Simulation summary

crystal & space group & case & method & remark & result \\
\hline
LiCu$_5$V$_2$O$_8$ & P$\bar{4}$2m, tetragonal & (001) facet & r²SCAN+U+rVV10 & may be polar & surface energy γ 1.63 J/m2 \\
Ti$_4$CN$_3$ & Pm$\bar{3}$m, cubic & - & DFT-PBEsol & - & Allen–Dynes logarithmic average frequency 38.6 meV; clean-limit London penetration depth 37 nm; superconducting coherence length in the clean limit 165 nm; spread of SC gap Δ(k) over the FS 54 %; electron–phonon coupling constant times mean square phonon energy 1160 meV² \\
Ca$_2$Ru$_3$Ir$_2$B$_4$ & Fmmm, orthorhombic & - & DFT (r2SCAN) & - & mean atomic volume 13.8 Å³ per atom \\
CoZn$_2$ & Fm$\bar{3}$m, cubic & spin polarisation off & DFT (r2SCAN) & - & formation energy from the elements 0.39 eV atom⁻¹ \\
BiScO$_2$ & P$\bar{1}$, triclinic & - & r²SCAN+rVV10 & - & mean atomic volume 18.7 Å³ per atom \\
Ti3GaN & Pm-3m & - & DFT (r2SCAN) & - & calculated band gap 0.00 eV \\
Zr$_2$VAl$_3$ & P6$_3$/mmc, hexagonal & - & DFT (r2SCAN) & - & net spin moment 0.34 μ_B/atom \\
Cu$_2$TiO$_5$ & C2, monoclinic & - & DFT (r2SCAN) & the magnetic order is undecided & net spin moment 0.08 μ_B/atom \\
V9InSn2 & Cmcm & - & DFT (r2SCAN) & - & bulk modulus 119 GPa \\
Ba$_3$BiAs & Pnma, orthorhombic & - & DFT (r2SCAN) & - & high-frequency dielectric constant ε$_∞$ (r2SCAN) 8.02 \\
Sn$_2$SiTe$_6$ & P6$_3$/mcm, hexagonal & - & r²SCAN+rVV10 & - & mean atomic volume 34.6 Å³ per atom \\
WSb2F & P4/nmm & - & r²SCAN+rVV10 & - & net spin moment 0.00 μ_B/atom \\
BaN2 & I4/mmm & - & DFT (r2SCAN) & - & largest site-resolved magnetic moment 0.24 Bohr magnetons; magnetisation μ$_{0M}$ 0.00 T; spin polarization ratio at the Fermi energy (absolute value) 0.00 %; E(lowest non-FM order) − E(FM) -57.4 meV per magnetic atom \\
GdNi3O6 & P21/c & - & r²SCAN+U & - & elastic shear modulus 53 GPa; elastic modulus (E) 136 GPa \\
CrTi$_3$N$_4$ & Pm$\bar{3}$m, cubic & - & DFT (r2SCAN) & - & net spin moment 0.29 μ_B/atom \\
La$_2$ZnO$_4$ & P2$_1$/c, monoclinic & spin polarisation off & r²SCAN+rVV10 & - & formation energy from the elements -3.08 eV atom⁻¹ \\
In$_2$AlAsSe$_3$ & Cm, monoclinic & - & r²SCAN+rVV10 & - & net spin moment 0.00 μ_B/atom \\
In$_2$Sn$_2$O$_5$ & P2$_1$/m, monoclinic & - & r²SCAN+rVV10 & - & calculated band gap 0.31 eV \\
ScRh$_3$O$_6$ & Pca2$_1$, orthorhombic & - & DFT (r2SCAN) & - & net spin moment 0.00 μ_B/atom \\
YGaTeO$_6$ & P2$_1$, monoclinic & - & DFT (r2SCAN) & - & ρ 5.87 g/cm³; cohesive energy per atom 5.05 eV atom⁻¹ \\
CuHfMoS$_4$ & Imma, orthorhombic & - & hybrid DFT (HSE06) & - & calculated direct band gap 1.42 eV; ρ 5.71 g/cm³; energy above the convex hull of competing phases 51 meV/atom \\
Sr2Be3Sc2SiO10 & R3m & - & DFT (r2SCAN) & - & net spin moment 0.00 μ_B/atom \\
Na$_4$MgTi$_4$Te$_9$ & P3m1, trigonal & double counting: fixed, kelvin: 600 & PBEsol+DMFT at 600 K with a fixed double counting, paramagnetic & - & PM-state E$_{gap}$ (DMFT) 0.0 eV; DMFT mass enhancement 1.90; DMFT-calculated electronic heat capacity coefficient per f.u. 107.9 mJ/(mol K²); largest long-time local moment (z component, paramagnetic DMFT) 0.80 Bohr magnetons; maximum DMFT instantaneous local moment √⟨m_z²⟩ 1.68 Bohr magnetons \\
diopside-type CaMgGe$_2$O$_6$ & - & (010) facet & DFT (r2SCAN) & - & surface energy γ 0.98 J/m2 \\
NiAl$_3$SiN$_5$ & P4$_2$mc, tetragonal & - & DFT (r2SCAN) & - & calculated direct band gap 0.57 eV \\
NiCoMoS$_4$ & I$\bar{4}$2d, tetragonal & - & r²SCAN+rVV10 & - & ρ 5.25 g/cm³; energy above the convex hull of competing phases 39 meV/atom; cohesive energy per atom 4.71 eV atom⁻¹; Fermi-level density of states 0.37 per eV per atom \\
LiMnNiGe & F$\bar{4}$3m, cubic & - & DFT (r2SCAN) & - & largest site-resolved magnetic moment 3.74 Bohr magnetons; magnetisation μ$_{0M}$ 0.95 T; spin polarization ratio at the Fermi energy (absolute value) 98 %; E(lowest non-FM order) − E(FM) 197 meV per magnetic atom \\
Mn$_2$Co & Imma, orthorhombic & - & DFT (r2SCAN) & - & formation energy from the elements -0.11 eV atom⁻¹ \\
Fe3CoAs4 & P21/m & - & DFT (r2SCAN) & - & mean atomic volume 13.7 Å³ per atom \\
LiAsF6 & R-3 & - & diffusion Monte Carlo on cohesion (with LDA's fixed nodes) & - & DMC cohesive energy 3.88 eV atom⁻¹ \\
Co$_5$GaB$_2$ & Immm, orthorhombic & - & DFT (r2SCAN) & - & net spin moment 0.75 μ_B/atom \\
Pb$_3$ZrO$_5$ & P$\bar{1}$, triclinic & - & r²SCAN+rVV10 & - & mean atomic volume 16.9 Å³ per atom \\